DFT results

With DFT-HSE06, we obtain for Hf-site Rh (Rh_Hf) in monoclinic hafnia (charge +2, spin 3/2, about C1 symmetry, nucleus: O with 1 Rh at 1.90 Å and 2 Hf at 2.11 to 2.17 Å, 1.9 Å from the atom with the most spin) (remark: a lower, rearranged state exists) a Np↑ − Np↓ in the atom's PAW sphere of 0.115 electrons.